Simulation summary

Formula  Space group  Method  Hyperbolic bandwidth [eV]  Mean imaginary part of the interband dielectric function from 800 to 2500 nm
Pd8Si2As  No. 12  DFT (r2SCAN)  0.00  27
NiGaAl  No. 62  DFT (r2SCAN)  0.00  25
SrPt2Sn2  No. 11  DFT (r2SCAN)  0.00  41
TaNb2W  No. 123  DFT (r2SCAN)  0.00  18